Calculated properties

With optB88-vdW, we obtain for La2Fe4AsPN2 [Amm2] (spin-unpolarized) (remark: doubtful: it includes the strain energy of another functional's geometry) an energy relative to the ferromagnetic start of 2.28 meV per Fe atom. Calculations on Fe5Pt4 [I4/mmm] (ferromagnetic (001) planes stacked antiferromagnetically) with TM (remark: doubtful: it includes the strain energy of another functional's geometry) yield an energy relative to the ferromagnetic start of 85.59 meV per Fe atom. With DFT (PBEsol), we obtain for CdFeC2O6 [R-3] (ferromagnetic (10-11) planes stacked antiferromagnetically) (remark: doubtful: the cells may be in different spin or electronic states, so their differences needn't come from the stated change) an energy relative to the ferromagnetic start of -31.57 meV per Fe atom. Calculations on Fe2InSi [P4/mmm] (spins alternating (110) planes) with vdW-DF-cx (remark: doubtful: it includes the strain energy of another functional's geometry) yield an energy relative to the ferromagnetic start of 19.87 meV per Fe atom. With r2SCAN-L, we obtain for Ta2WFe [P4/mmm] (ferromagnetic (001) planes stacked antiferromagnetically) (remark: doubtful: it includes the strain energy of another functional's geometry) an energy relative to the ferromagnetic start of 19.56 meV per Fe atom. Calculations on Fe2Pd6Au [Fmmm] (ferromagnetic (110) planes stacked antiferromagnetically) with r2SCAN-L (remark: doubtful: it includes the strain energy of another functional's geometry) yield an energy relative to the ferromagnetic start of 100.3 meV per Fe atom. With HSE06 hybrid DFT, we obtain for Fe4PdPtB4 [P4/m] (spins alternating (001) planes) (remark: doubtful: it includes the strain energy of another functional's geometry) an energy relative to the ferromagnetic start of -32.44 meV per Fe atom. Calculations on FeSnPb [Ima2] (ferromagnetic (001) planes stacked antiferromagnetically) with r2SCAN+rVV10 (remark: doubtful: it includes the strain energy of another functional's geometry) yield an energy relative to the ferromagnetic start of 0.52 meV per Fe atom. Calculations on BaSr2FeO5 [Immm] (ferromagnetic (110) planes stacked antiferromagnetically) with SCAN+rVV10 (remark: doubtful: it includes the strain energy of another functional's geometry) yield an energy relative to the ferromagnetic start of -55.91 meV per Fe atom. With r2SCAN meta-GGA, we obtain for FePtF6 [P-31c] (ferromagnetic (0001) planes stacked antiferromagnetically) (remark: doubtful) an energy relative to the ferromagnetic start of 183.8 meV per Fe atom. With r2SCAN-L, we obtain for Fe6BP2 [P-62m] (spin-unpolarized) (remark: doubtful: it includes the strain energy of another functional's geometry) an energy relative to the ferromagnetic start of 307.9 meV per Fe atom. With WC, we obtain for FeCSi [C2/m] (spins alternating (010) planes) (remark: doubtful: it includes the strain energy of another functional's geometry) an energy relative to the ferromagnetic start of -26.95 meV per Fe atom. With optPBE-vdW, we obtain for Fe12Ga2SiGe [I4/mmm] (no spin) (remark: doubtful: it includes the strain energy of another functional's geometry) an energy relative to the ferromagnetic start of 255.1 meV per Fe atom. With vdW-DF-cx, we obtain for Fe2Ga2O5 [P-3m1] (ferromagnetic (11-20) planes stacked antiferromagnetically) (remark: doubtful: it includes the strain energy of another functional's geometry) an energy relative to the ferromagnetic start of 155.3 meV per Fe atom. Calculations on BaFeSbO6 [P312] (spins alternating (10-10) planes) with OFR2 (remark: doubtful: it includes the strain energy of another functional's geometry) yield an energy relative to the ferromagnetic start of -11.34 meV per Fe atom. With DFT-LDA, we obtain for Y2FeC [Immm] (no spin) (remark: doubtful: it includes the strain energy of another functional's geometry) an energy relative to the ferromagnetic start of -4.61 meV per Fe atom. With r2SCAN meta-GGA, we obtain for FeB [Pnma] (no spin) (remark: doubtful: it includes the strain energy of another functional's geometry) an energy relative to the ferromagnetic start of 287.5 meV per Fe atom. Calculations on Rb2FeO4 [Cmcm] (ferromagnetic (001) planes stacked antiferromagnetically) with MS2 (remark: doubtful: it includes the strain energy of another functional's geometry) yield an energy relative to the ferromagnetic start of -1.79 meV per Fe atom. Calculations on La3FeO6 [Cmc21] (no spin) with HSE06 hybrid DFT (remark: doubtful: it includes the strain energy of another functional's geometry) yield an energy relative to the ferromagnetic start of 3784 meV per Fe atom. With LAK, we obtain for NbFe2 [Fd-3m] (spins alternating (001) planes) (remark: doubtful: it includes the strain energy of another functional's geometry) an energy relative to the ferromagnetic start of 284.7 meV per Fe atom. Calculations on Hf2NbFe4Ge4 [Immm] (spin-unpolarized) with BEEF-vdW (remark: doubtful: it includes the strain energy of another functional's geometry) yield an energy relative to the ferromagnetic start of 56.82 meV per Fe atom. With DFT-LDA, we obtain for Hf4FeZn3 [P4/mmm] (ferromagnetic (001) planes stacked antiferromagnetically) (remark: doubtful: it includes the strain energy of another functional's geometry) an energy relative to the ferromagnetic start of 2.33 meV per Fe atom. With DFT-LDA, we obtain for Fe3Pd5 [Cmmm] (spins alternating (100) planes) (remark: doubtful: it includes the strain energy of another functional's geometry) an energy relative to the ferromagnetic start of 30.01 meV per Fe atom. With WC, we obtain for Cs2FeBrF6 [I4/mmm] (spin-unpolarized) (remark: doubtful: it includes the strain energy of another functional's geometry) an energy relative to the ferromagnetic start of 1379 meV per Fe atom.